First-principles data

formula & case & theory & remark & E$_{FS}$ − E$_{IS}$ [eV] \\
\hline
regular Si-O bond near the interface of HfO2/SiO2 on Si(001) & 1.7 Å into the amorphous SiO2 from interface 1, the upper (001) face of Si against SiO2, total charge 0, reaction: among the atoms of Si-O + H2O, a step that breaks Hf-O and O-H and forms O-H and Si-O & HSE06 hybrid DFT & one path at one site in one model; an end point may not be fully relaxed; not checked against measurements & 2.41 \\